Simulation summary

[r2SCAN meta-GGA] a-InGaZnO₄ (cooling rate 3 K/ps), O atom (bonded to 1 In, 1 Ga and 1 Zn; 2.97 Å from the defect) at an O vacancy (charge 0; the missing O was bonded to 2 In and 1 Zn; nearest metals Zn at 1.6 Å, In at 1.9 Å, In at 1.9 Å, Ga at 3.3 Å and Zn at 3.6 Å) (remark: such values missed their lab check; a learned potential made the glass): quadrupole coupling C_Q of ¹⁷O = 5.64 MHz, field-gradient asymmetry η = 0.22